DFT results

β-gallium oxide (space group C2/m, No. 12), Ga-site vacancy complexed with an interstitial H atom (V_Ga–H_i), at the Ga site with 4 O neighbors (average distance 1.84 Å), spin moment 2 μB in the 0 charge state and 1 μB in the -1 charge state, with the 0 charge state in a metastable structure by DD-r2SCAN (remark: one charge is never the lowest (negative U); the spin is unsure; the carrier changes its orbital on the way; such barriers missed their lab check, and real ones can be far lower) → Marcus electron-capture barrier, q = 0 0.98 eV
Si–H bond cleavage in Si(SiH3)3-H (Si cluster model) by H2O in aqueous solution, 1 extra explicit H2O, pure water with no added etchant, direct, adduct-free by ωB97M-V/C-PCM//B3LYP-D4 (remark: this method missed its lab check) → free energy of the pre-reaction complex with respect to the isolated reactants at 25 °C 26.6 kJ mol⁻¹, ΔGTS relative to the free reactants at 25 °C (Si–O formed, Si–H broken, 2 H transferred) 178.8 kJ mol⁻¹, free energy of the product complex with respect to the isolated reactants at 25 °C -22.0 kJ mol⁻¹
gas-phase silylation reaction NiCl2 + Si2Cl6 → Ni(SiCl3)Cl + SiCl4 by ωB97M-V//ωB97X-D3(BJ) → Eckart tunnelling factor for the highest-energy transition state of the triplet pathway at 100 °C 1, Eckart tunnelling factor for the highest-energy transition state of the triplet pathway at 200 °C 1, Eckart tunnelling factor for the highest-energy transition state of the triplet pathway at 300 °C 1, Eckart tunnelling factor for the highest-energy transition state of the triplet pathway at 400 °C 1
Ta2C (space group P-3m1), dissolved Bi, rich limits set by the pure elements or spontaneous vacancies, ignoring other compounds by r²SCAN (remark: this method missed its lab check) → equilibrium Ea for Ta-vacancy-assisted diffusion from the ground-state site, Ta-rich 8.20 eV, activation energy for Ta-vacancy-mediated diffusion at equilibrium under C-rich conditions, referenced to the most stable site 7.10 eV